First-principles data

Q: What does HSE06 hybrid DFT give for YScN₂ (P4/mmm)?
A: The calculated band-gap energy is 1.01 eV.

Task: estimate the HSE06@PBE result for a sheet of Sb2Te3 (-0.5% biaxial strain in its plane).
Answer: calculated band-gap energy 1.01 eV

Task: estimate the vdW-DF-C09 result for GeSb₂Te₄ (R3m) (-3% uniaxial strain along [1-100]).
Answer: calculated band-gap energy 0.00 eV

When Se (P3121) at ambient pressure is measured, the band gap is 1.8 eV (298 K).
Task: estimate the DFT (PBE) result for Se (C2/m) (at 0.5 GPa).
Answer: calculated band-gap energy 0.00 eV